Calculated properties

1. Ti₂BiLiO₆ in R3, No. 146: DFT (PBEsol) hole mass (harmonic mean over directions) 1.992 m_e
2. AlGa₆P₂As₅ in R3m, No. 160: SCAN (remark: doubtful: the cell isn't fully relaxed) hole mass (harmonic mean over directions) 0.164 m_e